{"formula": "gaseous AlH3(SMe2)", "case": "name: (dimethyl sulfide)trihydridoaluminium", "xc": "G0W0@ωB97X-D3(BJ)//ωB97X-D3(BJ)", "remark": "not checked against measurements", "EB of occupied level 2 (numbered from the HOMO, degenerate levels grouped) [eV]": 10.5, "EB of occupied level 3 (numbered from the HOMO, degenerate levels grouped) [eV]": 12.4, "EB of occupied level 4 (numbered from the HOMO, degenerate levels grouped) [eV]": 13.9, "EB of occupied level 5 (numbered from the HOMO, degenerate levels grouped) [eV]": 14.0, "EB of occupied level 6 (numbered from the HOMO, degenerate levels grouped) [eV]": 15.3, "EB of occupied level 7 (numbered from the HOMO, degenerate levels grouped) [eV]": 15.7}
{"formula": "monolayer MoS2 capped with amorphous SiO2", "case": "Mo atom (bonded to 5 S at 2.35 to 2.39 Å; 2.3 Å from the defect's centre; 3.0 Å into the monolayer MoS2 from the other interface) at an S vacancy (charge 0; 1.5 Å into the monolayer MoS2 from the interface) in a stack", "xc": "PBEsol ΔSCF on HSE06+D3(BJ) geometries", "remark": "atoms' shifts narrowly missed their lab check; one small model of the interface; includes a wider rearrangement of the stack; atoms move off their sites", "Mo 3d core-level binding energy shift, referenced to the mean line inside monolayer MoS2 without the defect [eV]": -0.14, "initial-state part of the Mo 3d shift (relative to the mean line inside the monolayer MoS2 without the defect) [eV]": -0.05, "final-state (screening) part of the Mo 3d shift (relative to the mean line inside the monolayer MoS2 without the defect) [eV]": -0.09}
{"formula": "zinc-blende GaAs", "sg": "F-43m", "case": "Ag on Ga's site, net spin 2 μB at charge 0 and 1 μB at charge -1", "xc": "DD-r²SCAN + one-dimensional multiphonon theory with HSE06 coupling", "remark": "the carrier changes its orbital on the way; from an extrapolated curve; other routes probably dominate; such values missed their lab check badly, and real capture can be far faster", "direct multiphonon hole capture cross-section at 300 K, charge state -1 [cm²]": 1.1e-16}
{"formula": "monoclinic ZrO2", "sg": "No. 14", "case": "Ga_Zr-Ta_Zr pair, charge +1, spin 1/2, about C1 symmetry, nucleus: O with 1 Ga at 1.91 Å and 2 Zr at 2.04 to 2.15 Å, 2.74 Å from the atom with the most spin", "xc": "HSE", "remark": "a lower, rearranged state exists", "isotropic hyperfine interaction with the oxygen-17 nucleus [MHz]": -4.02, "electron–nuclear dipolar coupling constant T for ¹⁷O (A∥ = A_iso + 2T) [MHz]": -4.03, "¹⁷O CQ [MHz]": -2.49, "quadrupolar asymmetry parameter ηQ": 0.19, "atomic spin population (Voronoi partitioning) [electrons]": 0.021, "s-orbital spin population in the atom's PAW sphere [electrons]": 0.001}
{"formula": "Si_2Ge≡Ge• dangling bond with added Cl, near the SiO2/relaxed Si0.25Ge0.75(001) interface", "case": "at a depth of 0.9 Å in the Si0.25Ge0.75 from interface 1", "xc": "r²SCAN", "remark": "one site in one model; shallow levels aren't counted; a lower structure may be missing", "thermodynamically stable charge state for all Fermi levels in the Si0.25Ge0.75 gap [e]": 0.00}
{"formula": "the reaction HfH(cyclo[CCHCHCHCH])(NH)* → HfH(NH)* + cyclo[CCHCHCHCH]* on Hf/N-terminated HfN(100)", "xc": "RPBE//rev-vdW-DF2", "remark": "this method puts whole depositions too far uphill", "energy of reaction with all species adsorbed separately [eV]": 1.80}
{"formula": "a-Ga-Zn-O (cation ratio Ga:Zn = 5:1)", "case": "Ga atom (bonded to 4 O; 2.93 Å from the defect) at an O vacancy holding two H (charge +2; as one H on metal and a hydroxyl; the missing O was bonded to 3 Ga; nearest metals Ga at 1.9 Å, Ga at 2.0 Å, Ga at 2.1 Å, Zn at 3.0 Å and Ga at 3.1 Å)", "xc": "LAK on r²SCAN geometries", "remark": "such values missed their lab check; a learned potential made the glass", "gallium-71 quadrupolar coupling C_Q [MHz]": 23.0}
{"formula": "monoclinic HfO2", "sg": "No. 14", "case": "Pd_Hf defect, charge +1, spin 1/2, about C1 symmetry, nucleus: Hf with 7 O at 2.04 to 2.26 Å, 4.73 Å from the atom with the most spin", "xc": "DD-PBE0 on HSE06 geometries", "atomic spin population (Voronoi partitioning) [electrons]": 0.001}
{"formula": "ordered Hf0.5Zr0.5O2", "sg": "No. 7", "case": "C_O-Sc_Hf pair, polar orthorhombic phase, Hf and Zr in alternate (001) planes, charge +2, spin 1/2, on the O site with 1 Hf and 2 Zr at a mean 2.11 Å, about C1 symmetry, nucleus: C with 2 O at 1.36 to 1.41 Å, 1 Zr at 2.22 Å, 1 Sc at 2.26 Å and 1 Hf at 2.66 Å, part of the defect and with the most spin", "xc": "DD-PBE0 on HSE06 geometries", "isotropic HFCC for ¹³C [MHz]": 62.1, "¹³C anisotropic hyperfine parameter b (A∥ = a + 2b) [MHz]": 59.8, "atomic spin population (Voronoi partitioning) [electrons]": 0.530}
{"formula": "hydroxylated bixbyite In2O3(111) with 3.4 bridging OH/nm²", "case": "reaction O-GaEt2* + H2O → O-GaEt(OH)* + C2H6 (co-reactant's ligand exchange; following O-H* + GaEt3 → O-GaEt2* + C2H6; the grafted Ga is bonded to one O and one OH of the surface), 1.78 nm² simulation cell", "xc": "HSE06-D3(BJ)//r²SCAN+rVV10", "remark": "not checked against measurements", "adsorption energy before reaction (negative if bound) [eV]": -1.04, "energy of reaction between isolated reactants and isolated products [eV]": -0.70, "E_rxn at the most stable site found (separated products vs. separated reactants) [eV]": -1.10, "reaction energy excluding product desorption (separated reactants to adsorbed products) [eV]": -1.03, "energy required to desorb the gaseous product [eV]": 0.34}
{"formula": "clean TiN(100) slab", "case": "surface Ti atom (bonded to 5 N, and to C of the adsorbate; 0.1 Å above the adsorbate-free surface's top heavy atom; one of 2 alike) beside the adsorbed product of the step InMe2* → InMe* + Me* (earlier: InMe3 dissociates at its bond to Me), at a coverage of 0.86/nm²", "xc": "RPBE ΔSCF on r²SCAN+rVV10 geometries", "remark": "its lab check passed, but had no case like this; the program warned about the relaxation's electronic state; its calibration, in a metal, may not carry over; the product may have lower forms", "Ti 2p3/2 binding energy (referenced to the Fermi level, calibrated to one measured line) [eV]": 455.08}
{"formula": "Mo at the Σ = 9 (221)[1-10] symmetric tilt grain boundary in fcc Rh", "case": "segregant areal density 1.15 nm^-2", "xc": "GGA-PBEsol", "remark": "the same calculation in r2SCAN missed its lab check", "solute segregation energy from its most stable site in bulk Rh to the most favourable segregation site (negative for exothermic segregation) [eV]": -0.16}
{"formula": "hydroxylated α-cristobalite SiO2(101) (single silanols, 4.9 OH/nm²)", "case": "reaction O-Al(iBu)2* + NH3 → O-Al(iBu)(NH2)* + isobutane (co-reactant's ligand exchange; following O-H* + Al(iBu)3 → O-Al(iBu)2* + isobutane; the grafted Al is bonded to one O and one OH of the surface), computational cell spanning 1.63 nm^2", "xc": "RPBE//r²SCAN+rVV10", "remark": "r2SCAN+rVV10 missed its lab check on barriers; a barrierless path may exist", "ΔE‡ relative to the adsorbed reactants [eV]": 0.91, "ETS relative to the separated reactants [eV]": 0.20, "reverse activation barrier Ea,r with respect to the adsorbed products [eV]": 0.68}
{"formula": "a single Al adatom on Ir(100)", "xc": "r²SCAN+rVV10", "d_min(adatom–Ir) at the saddle point of the lowest-energy hopping path [Å]": 2.39, "saddle-point height over the outermost atom of the clean surface, lowest-energy hopping path [Å]": 1.98, "Bader charge at the saddle point for the most favorable hop [e]": 1.31, "absolute Hirshfeld spin moment of the adatom at the saddle point of the easiest hop [μ_B]": 0.25}
{"formula": "Si(OH)3-OH(aq) hydrolysis via Si–O scission", "case": "no added explicit water, 1 mol L⁻¹ etchant, associative reaction path", "xc": "LC-ωPBE-D3(BJ)/SMD//B3LYP-D4", "remark": "this method missed its lab check", "Gibbs free energy of the reactant complex relative to the separated reactants at 25 °C [kJ/mol]": 7.4, "relative Gibbs energy of TS1 (Si-O formation, 25 °C, separated reactants taken as zero) [kJ/mol]": 109.0, "Gibbs free energy of the intermediate (adduct) relative to the separated reactants at 25 °C [kJ/mol]": 104.0, "G(TS2) − G(separated reactants) for Si–O bond breaking with H transfer at 25 °C [kJ/mol]": 138.9, "product-complex free energy at 25 °C, referenced to the free reactants [kJ/mol]": 8.6}
{"formula": "clean W(110) + 4.7 F/nm²", "case": "recoil ejection of F from the surface, T = 0 K, cell area A = 0.85 nm², E_recoil = 5.452 eV, outward and ⊥ surface, F bound to 3 substrate W atoms, height −0.12 Å relative to the topmost atom, single trajectory", "xc": "r²SCAN molecular dynamics", "peak pull-back force F_max(F) [eV/Å]": 2.66, "fluorine height increase Δh at peak force [Å]": 0.71, "trajectory angle to the surface normal upon detachment of the fluorine [°]": 10, "lateral translational energy of F upon detachment from the surface [eV]": 0.03, "kinetic energy Ek of the slab as the fluorine atom comes free of the surface [eV]": 0.11, "maximum slab-atom displacement d_max as the F clears the surface [Å]": 0.11}
{"formula": "Sb-doped MgZnO2 (Pmc2₁) with 3.12% of the Zn sites replaced by Sb (6.6×10²⁰ cm⁻³)", "case": "ordered alloy host, neutral periodic dopants, undoped r2SCAN lattice kept, Wyckoff site symmetry m, no SOC", "xc": "LAK on r²SCAN geometries", "remark": "the same calculation in HSE06 missed its lab check; another form is close in energy, and other methods may prefer it", "computed Eg(charged) − Eg(neutral) for the undoped host with as many extra electrons in jellium [eV]": -0.004, "optical bandgap increase of the undoped host with as many excess electrons in a homogeneous neutralizing background [eV]": 0.742, "conductivity effective mass of the undoped host with an equal electron concentration in jellium [m_0]": 0.440, "unscreened plasma energy Ep of the undoped host with an equal conduction-electron density on a uniform positive background [eV]": 1.44}
{"formula": "gas-phase dissociation Hf(NHMe)(NMe2)3⁺ → Hf(NHMe)(NMe2)2 + NMe2⁺ (rearranged)", "xc": "ωB97M-V//ωB97X-D3(BJ)", "remark": "not checked against measurements", "D(0 K) [eV]": 2.91}
{"formula": "amorphous In-Zn oxide (In:Zn = 1:1)", "case": "O atom (bonded to 4 In; 2.73 Å from the defect) at an O vacancy holding two H (charge 0; as two H on metals; the missing O was bonded to 2 In and 2 Zn; nearest metals Zn at 2.0 Å, In at 2.1 Å, Zn at 2.5 Å, In at 2.7 Å and In at 3.4 Å)", "xc": "HSE06 on r²SCAN geometries", "remark": "such values missed their lab check; a learned potential made the glass; the structure isn't a minimum in HSE06", "NQCC C_Q for ¹⁷O [MHz]": -2.58}
{"formula": "bare (110) facet of InAs", "case": "etch step *InCl2 + Cl2(g) → *InCl2-Cl + Cl (on 1 As) (Cl2 splitting its Cl-Cl bond; once the site has reacted with 2 Cl2), in-plane supercell area: 1.57 nm2", "xc": "RPBE//r²SCAN+rVV10", "remark": "not checked against measurements; other bonds change too; the product isn't quite the equation's", "reaction energy referenced to the separated reactants [eV]": -1.13}
{"formula": "Ge at the coincidence interface of Ru(0001) with bcc Ta(110)", "case": "one solute atom per 0.76 nm², matched at 6:5 surface cells, rotated by 19.5°, Ta strained by 0.2% and -1.8%", "xc": "RPBE", "remark": "the same calculation in r2SCAN missed its lab check; an idealized interface, with no sites tried inside the Ta; the conductor would break within itself first", "Rice-Wang change in work of separation per solute atom, solute on the Ru fracture surface (negative if embrittling) [eV]": -1.10}
{"formula": "zincite (ZnO)", "case": "Ag_Zn-N_O pair, lowest-energy configuration for each charge state", "xc": "DD-r²SCAN", "remark": "not checked against measurements", "lowest principal value of the force dipole tensor at defect charge q = 0 (positive when it dilates the crystal) [eV]": 6.0, "middle principal value of the elastic dipole tensor Pij at q = 0 (positive = expands the crystal) [eV]": 8.0, "largest principal value of the elastic dipole tensor in charge state 0 (positive for lattice expansion) [eV]": 9.7}
{"formula": "O vacancy near the amorphous HfO2/amorphous Al2O3 interface", "case": "depth in a-Al2O3 = 0.9 Å, relative to interface 1", "xc": "HISS", "remark": "one site in one model; a lower structure may be missing; the same calculation in HSE06 missed its lab check", "+2/0 CTL referenced to the VBM of amorphous HfO2 [eV]": 4.32}
{"formula": "gaseous FeCpEt(CO)2", "case": "name: dicarbonyl(cyclopentadienyl)(ethyl)iron", "xc": "G0W0@ωB97X-D3(BJ)//ωB97X-D3(BJ)", "remark": "not checked against measurements", "EB of occupied level 1 (numbered from the HOMO, degenerate levels grouped) [eV]": 7.8, "EB of occupied level 2 (numbered from the HOMO, degenerate levels grouped) [eV]": 8.3, "EB of occupied level 3 (numbered from the HOMO, degenerate levels grouped) [eV]": 8.4, "EB of occupied level 4 (numbered from the HOMO, degenerate levels grouped) [eV]": 8.8, "EB of occupied level 5 (numbered from the HOMO, degenerate levels grouped) [eV]": 9.7, "EB of occupied level 6 (numbered from the HOMO, degenerate levels grouped) [eV]": 9.7}